Computed values

formula & symmetry & case & theory & remark & result \\
\hline
intact Hf–O bond near the amorphous HfO₂/amorphous In₂O₃ interface & - & 1.5 Å into the amorphous HfO2 from interface 2, total charge 0, reaction: among the atoms of Hf-O + H2, a step that breaks In-O, In-O, In-O, In-O, In-O, O-Hf and H-H and forms In-O, In-O, In-O, In-O, In-O, In-O, In-O, O-H and O-H & RPBE & one path at one site in one model; a more direct path may be much lower; an end point may not be fully relaxed; may include a change elsewhere in the stack; more than one step, with one saddle converged; not checked against measurements & energy of the transition state relative to the neutral site alone and H2 in the gas 1.83 eV \\
sublimation In2(C7H17N2O)2(Me)4(s) → In2(C7H17N2O)2(Me)4(g) (C7H17N2O has SMILES CN(C)CC([O-])CN(C)C) & - & molecular crystal, space group P-1, 1 formula unit per primitive cell, an ordered model of a disordered crystal & rev-vdW-DF2 & this method missed its lab check on differences between like compounds; this functional's sublimation energies depend on the pseudopotentials & static sublimation energy (no vibrations) 140.6 kJ/mol; sublimation enthalpy at 298 K 138.4 kJ/mol; energy to separate the crystal into unrelaxed molecules 147.0 kJ/mol; energy change of a free molecule on relaxing from its shape in the crystal -6.5 kJ/mol \\
a-Ga-Zn-O (cation ratio Ga:Zn = 1:5) & - & O atom (neighbours Zn at 1.91 Å (which has 3 O), Zn at 1.94 Å (3 O), Zn at 1.95 Å (5 O), Zn at 1.95 Å (4 O); 2.49 Å from the defect) at an O vacancy holding one H (charge -1; as H on metal; the missing O was bonded to 4 Zn; nearest metals Zn at 1.4 Å, Zn at 1.6 Å, Zn at 1.8 Å, Zn at 2.2 Å and Zn at 3.6 Å) & r²SCAN & such values missed their lab check; a learned potential made the glass; metals trap two of the electrons, and in HSE06 such forms are almost never as stable as charge +1; the sign means little, as η is near 1 & quadrupole coupling C_Q of ¹⁷O -1.11 MHz; field-gradient asymmetry η 0.79 \\
polar o-ZrO₂ co-doped on the cation sublattice with Y (3.12%) and V (3.12%) & - & σ = 0, single SQS configuration, Zr₃₀YVO₆₄ & r2SCAN+rVV10 & - & mean Bader charge of Y 2.25 e; mean Bader charge of Zr 2.69 e; mean Bader charge of V 2.36 e; mean Bader charge of O -1.33 e \\
cubic Sc₂O₃ & - & B substituting for O & r²SCAN & this charge state isn't settled & distance from the B atom to its nearest neighbour, O (charge +5) 1.48 Å; displacement of the B atom from the lattice site (charge +5) 2.52 Å; distance from the B atom to its nearest neighbour, O (charge +2) 1.39 Å; displacement of the B atom from the lattice site (charge +2) 2.13 Å; distance from the B atom to its nearest neighbour, O (charge 0) 1.45 Å; displacement of the B atom from the lattice site (charge 0) 1.39 Å \\
beta-Si₃N₄ & - & B at an interstitial site, in the q = +1 charge state & GGA-PBEsol & its small supercell probably lowers the symmetry & on-site force constant of B (softest direction) 7.4 eV/Å²; on-site force constant of B (intermediate direction) 22.9 eV/Å²; on-site force constant of B (stiffest direction) 39.7 eV/Å² \\
chlorine-covered silicon (001)-2×1 surface with a single subsurface germanium atom immediately under the reacting site & - & reaction SiH4(g) + Cl* → H* + SiH3Cl(g) (exchange with a surface group; the two bonds swap partners) at a surface Si atom, surface cell area 2.36 nm² & rev-vdW-DF2//r2SCAN+rVV10 & not checked against measurements; includes a rearrangement after desorption & desorption energy of the gaseous product -0.10 eV \\
Ba₃Pb₅ & Cmcm & r2SCAN-optimized geometry with lattice parameters b < a < c & r2SCAN + Boltzmann transport with a constant mean free path & this method missed its lab check; the bands' parts of the mean Hall coefficient nearly cancel, so unequal scattering could change even its sign & apparent carrier density from the size of the mean Hall coefficient at 295 K 3.33 ×10²² cm⁻³; Hall mobility at 295 K per nm of mean free path 0.483 cm²/(V s) \\
single Ti atom on defective monolayer h-BN (free-standing, 4-atom vacancy: one N and its three first neighbours) & - & as adsorbed, periodic sheet model with 68 atoms & HSE06+rVV10 on r2SCAN+rVV10 geometries & - & highest filled level relative to the vacuum (on the atom's side) -6.39 eV; lowest empty level relative to the vacuum (on the atom's side) -4.64 eV \\
CoSi2 & - & open step along [11-2] on the (111) surface, fluorite structure, unreconstructed, terrace ending in a whole Si-Co-Si layer, one layer high, from the vicinal (132) surface with terraces 7.5 Å wide, lowest-energy edge termination in PBEsol at midway chemical potentials, whose least coordinated atom is Si with 5 neighbours, with 1 more Si atom per period than the crystal and its terraces would have & LDA on rescaled PBEsol geometries & such dipoles came out smaller than the few measured ones & step dipole moment per period (positive if it lowers the work function) 0.261 D \\
clean Mo(110) & - & tricarbonyl(trimethylenemethane)ruthenium adsorbed on a full inhibitor layer of ethanol (bound by EtOH → C2H5O* + ½ H2; 5.9 per nm²), cell footprint 1.54 nm², gas pressure set to 10 Pa & transition-state theory on r2SCAN+rVV10 & not checked against measurements; it binds more strongly between the inhibitors; with estimated vibrations & log10 of the equilibrium fractional coverage by the intact molecule, ignoring reactions (250 °C) -9.8 \\
Si & - & S substitutional next to a Si vacancy, charge -1, spin 1/2, about Cs symmetry, nucleus: Si with 4 Si at 2.36 to 2.40 Å, 4.14 Å from the atom with the most spin, mean of 2 alike & r2SCAN on HSE06 geometries & sensitive to the k-mesh & net spin on the atom (in its Voronoi cell) 0.034 electrons \\
Ru(0001)-(2×2)-O (0.25 ML, hcp sites) & - & reaction Ru(EtCp)2 → C14H17Ru* + H* (by C-H scission, with the H going to the surface's O; Ru(EtCp)2 = bis(ethylcyclopentadienyl)ruthenium), cell footprint 1.01 nm², gas pressure set to 10 Pa & transition-state theory on rev-vdW-DF2//r2SCAN+rVV10 & this method missed its lab check on sticking probabilities; a higher saddle may lie on the way; crowded by its periodic images; the product can fall back, so it assumes a further step that takes 1 s; the saddle covers only part of the step; with estimated vibrations & log10 of the net rate per site in s⁻¹, ignoring competing reactions (150 °C) 0.3; log10 of the net rate per site in s⁻¹, ignoring competing reactions (250 °C) -2.3; log10 of the net rate per site in s⁻¹, ignoring competing reactions (350 °C) -4.2; log10 of the net rate per site in s⁻¹, ignoring competing reactions (450 °C) -5.5 \\
4H-SiC & - & Mn substituting for C, 4H structure, Mn relaxed from the quasi-cubic C site to an interstitial-like position next to the vacancy, defect charge +2, 3 unpaired spins & HSE & from a small supercell, whose images affect the defect strongly & distance from Mn to C (the nearest C among the neighbors of Mn and of its starting site) 2.08 Å; stretching force constant between Mn and C (the nearest C among the neighbors of Mn and of its starting site) 7.0 eV/Å²; distance from Mn to C (the 2nd to 3rd nearest C among the neighbors of Mn and of its starting site) 2.10 Å; stretching force constant between Mn and C (the 2nd to 3rd nearest C among the neighbors of Mn and of its starting site) 6.2 eV/Å²; distance from Mn to Si (the 3 nearest Si among the neighbors of Mn and of its starting site) 2.20 Å; stretching force constant between Mn and Si (the 3 nearest Si among the neighbors of Mn and of its starting site) 12.5 eV/Å² \\
wurtzite AlN co-doped with Zn (8.33% of cation sites) and Si (8.33% of cation sites) & - & film orientation (0001), biaxial strain -1%, one Al₄₀Zn₄Si₄N₄₈ SQS, switching path: uniform, via layered hexagonal & r2SCAN+rVV10 & this method missed its lab check; real films switch at far lower fields & intrinsic coercive field from the path's steepest slope (forward) 42.9 MV/cm; intrinsic coercive field from the path's steepest slope (backward) 43.1 MV/cm \\
clean (100)-oriented TiN surface & - & inhibitor layer of hexafluoroacetylacetone (enol) (bound by Hhfac → C5HO2F6* + ½ H2), 1.78 nm² surface unit cell & RPBE//r2SCAN+rVV10 & r2SCAN+rVV10 missed its lab check on layers' densities and losses; its electronic state is in doubt; the full layer is bonded otherwise than a lone molecule & reaction energy per added molecule (from 2.2 to 2.8 per nm²) -0.25 eV; reaction energy per added molecule (from 2.8 to 3.4 per nm²) 4.33 eV \\